First-principles data

compound  space group  functional  distance to the next valence band of its spin [eV]
Mo₂PuCsO₈  P-3m1, #164  r2SCAN  0.13